Calculations on a (100)-cut slab of CaAl₂Se₄ (around 7 Å in thickness, indices relative to the ordered structure's axes) with LDA yield a valence band maximum below the vacuum level of 6.25 eV.